vdW-DF gives beta-tin Ge (space group I41/amd) a calculated E$_{gap}$ of 0.00 eV.

r2SCAN+D3(BJ) gives monoclinic AlGaNAs (space group Pm, #6) a density of states within about 0.4 eV of the Fermi energy of 0.068 states/eV per atom.